Computed values

EuSn (Cmcm) by DFT (r2SCAN) => ε2^inter(3 eV) 14, ε2^inter(5 eV) 7.0
Hf4AuC2 (Cmcm) by DFT (r2SCAN) => ε2^inter(3 eV) 9.2, ε2^inter(5 eV) 8.0
LaMg4Ga2 (P4_2/mnm) by DFT (r2SCAN) => ε2^inter(3 eV) 11, ε2^inter(5 eV) 4.2
Rh6Zn5Sb (Immm) by DFT (r2SCAN) => ε2^inter(0.5 eV) 22, ε2^inter(0.75 eV) 20, ε2^inter(1 eV) 18, ε2^inter(1.25 eV) 17, ε2^inter(1.5 eV) 19, ε2^inter(2 eV) 18
MoZn13 (C2/m) by DFT (r2SCAN) => ε2^inter(3 eV) 28, ε2^inter(5 eV) 5.8
Hf2CoGe2 (C2/m) by DFT (r2SCAN) => ε2^inter(3 eV) 15, ε2^inter(5 eV) 11
Sr3Zn3Si2 (Cmcm) by DFT (r2SCAN) => ε2^inter(0.5 eV) 27, ε2^inter(0.75 eV) 21, ε2^inter(1 eV) 17, ε2^inter(1.25 eV) 20, ε2^inter(1.5 eV) 16, ε2^inter(2 eV) 17
Co2NiInC (P4/mmm) by DFT (r2SCAN) => ε2^inter(3 eV) 9.0, ε2^inter(5 eV) 15
YZr2Al (Cmcm) by DFT (r2SCAN) => ε2^inter(3 eV) 12, ε2^inter(5 eV) 6.0
CaZnAl3 (I4mm) by DFT (r2SCAN) => ε2^inter(0.5 eV) 15, ε2^inter(0.75 eV) 32, ε2^inter(1 eV) 30, ε2^inter(1.25 eV) 19, ε2^inter(1.5 eV) 22, ε2^inter(2 eV) 29
Ag4Al (I4/m) by DFT (r2SCAN) => ε2^inter(0.5 eV) 62, ε2^inter(0.75 eV) 35, ε2^inter(1 eV) 12, ε2^inter(1.25 eV) 6.0, ε2^inter(1.5 eV) 3.6, ε2^inter(2 eV) 2.7
MgRhIrGe (F-43m) by DFT (r2SCAN) => ε2^inter(0.5 eV) 20, ε2^inter(0.75 eV) 32, ε2^inter(1 eV) 32, ε2^inter(1.25 eV) 25, ε2^inter(1.5 eV) 20, ε2^inter(2 eV) 19
CaMgZn4 (F-43m) by DFT (r2SCAN) => ε2^inter(3 eV) 5.9, ε2^inter(5 eV) 2.9
SrLaCu3 (Cmcm) by DFT (r2SCAN) => ε2^inter(0.5 eV) 69, ε2^inter(0.75 eV) 46, ε2^inter(1 eV) 41, ε2^inter(1.25 eV) 28, ε2^inter(1.5 eV) 18, ε2^inter(2 eV) 8.1
Ca8Au2Bi (C2/m) by DFT (r2SCAN) => ε2^inter(3 eV) 5.8, ε2^inter(5 eV) 3.5
HfZr8 (I4/mmm) by DFT (r2SCAN) => ε2^inter(0.5 eV) 25, ε2^inter(0.75 eV) 31, ε2^inter(1 eV) 30, ε2^inter(1.25 eV) 28, ε2^inter(1.5 eV) 26, ε2^inter(2 eV) 17
MgPt5P (P4/mmm) by DFT (r2SCAN) => ε2^inter(0.5 eV) 20, ε2^inter(0.75 eV) 23, ε2^inter(1 eV) 24, ε2^inter(1.25 eV) 32, ε2^inter(1.5 eV) 39, ε2^inter(2 eV) 32
La3MgZn2 (P4/mmm) by DFT (r2SCAN) => ε2^inter(3 eV) 8.2, ε2^inter(5 eV) 6.1
Mg2CuIn (I4/mmm) by DFT (r2SCAN) => ε2^inter(0.5 eV) 115, ε2^inter(0.75 eV) 67, ε2^inter(1 eV) 42, ε2^inter(1.25 eV) 24, ε2^inter(1.5 eV) 17, ε2^inter(2 eV) 18
Sc4Pd3Cu (P4/mmm) by DFT (r2SCAN) => ε2^inter(3 eV) 5.0, ε2^inter(5 eV) 13
Hf2V3Mo (R-3m) by DFT (r2SCAN) => ε2^inter(0.5 eV) 93, ε2^inter(0.75 eV) 58, ε2^inter(1 eV) 45, ε2^inter(1.25 eV) 37, ε2^inter(1.5 eV) 33, ε2^inter(2 eV) 37
Sc5Cu4Ga (P4/mmm) by DFT (r2SCAN) => ε2^inter(3 eV) 9.7, ε2^inter(5 eV) 9.0
Au2ZnAl6 (Immm) by DFT (r2SCAN) => ε2^inter(0.5 eV) 57, ε2^inter(0.75 eV) 17, ε2^inter(1 eV) 8.3, ε2^inter(1.25 eV) 5.5, ε2^inter(1.5 eV) 5.0, ε2^inter(2 eV) 7.2
LaNi5B2 (Immm) by DFT (r2SCAN) => ε2^inter(3 eV) 14, ε2^inter(5 eV) 6.0
Ti2V3Ru (R-3m) by DFT (r2SCAN) => ε2^inter(3 eV) 20, ε2^inter(5 eV) 9.9
LiMgPd4Sn2 (R-3m) by DFT (r2SCAN) => ε2^inter(3 eV) 5.2, ε2^inter(5 eV) 5.8
silver(II,III) oxide (Ag3O4) (P2_1/c) by DFT (r2SCAN) => ε2^inter(0.5 eV) 16, ε2^inter(0.75 eV) 5.3, ε2^inter(1 eV) 4.3, ε2^inter(1.25 eV) 3.7, ε2^inter(1.5 eV) 4.9, ε2^inter(2 eV) 12
BaPd2Au (R-3m) by DFT (r2SCAN) => ε2^inter(0.5 eV) 4.7, ε2^inter(0.75 eV) 5.5, ε2^inter(1 eV) 11, ε2^inter(1.25 eV) 11, ε2^inter(1.5 eV) 9.9, ε2^inter(2 eV) 8.4
MgAg2Ga4 (Imm2) by DFT (r2SCAN) => ε2^inter(3 eV) 7.2, ε2^inter(5 eV) 3.6
Ta3NbAu (P-1) by DFT (r2SCAN) => ε2^inter(0.5 eV) 132, ε2^inter(0.75 eV) 87, ε2^inter(1 eV) 64, ε2^inter(1.25 eV) 46, ε2^inter(1.5 eV) 36, ε2^inter(2 eV) 23
Sc5TiCu6 (Immm) by DFT (r2SCAN) => ε2^inter(3 eV) 9.0, ε2^inter(5 eV) 7.5
V5Cr4Co (P4/mmm) by DFT (r2SCAN) => ε2^inter(0.5 eV) 59, ε2^inter(0.75 eV) 25, ε2^inter(1 eV) 21, ε2^inter(1.25 eV) 22, ε2^inter(1.5 eV) 21, ε2^inter(2 eV) 30